First-principles data

HgBe3S2Se2 (space group Pmm2), +1.6% biaxial strain parallel to (001) by MACE-MPA-0 (machine-learned potential) => volume 19.0 Å³/atom
GdCo2IrPt2 (space group Imma) by PBEsol => volume 15.8 Å³/atom
CoRuPd4Al6 (space group I4/mmm) by LDA => volume 13.2 Å³/atom
Ti2MoZr6N3 (space group C2/m), -1% strain applied along the [010] axis by PBEsol => volume 16.3 Å³/atom
TaMn4Rh (space group F-43m) by WC => volume 12.2 Å³/atom
Zr4Te3Se (space group C2) by SG4 => volume 22.4 Å³/atom
CaZn (space group Pm-3m) by r2SCAN+rVV10 => volume 24.0 Å³/atom
SrMg2Bi2 (space group I4/mmm), +1% biaxial strain parallel to (001) by PBEsol+D3 => volume 30.3 Å³/atom
Cd3Zn2Se3Te2 (space group Cm) by PBEsol => volume 27.9 Å³/atom
COS (space group R3m), at 3 GPa by r2SCAN+rVV10 => volume 16.4 Å³/atom
stannite Cu2CdGeSe4 (space group I-42m), +1.6% strain applied along the [100] axis by BEEF-vdW => volume 24.7 Å³/atom
Na4AuIBrCl (space group P2/m), +1.6% strain applied along the [001] axis by PBEsol => volume 26.8 Å³/atom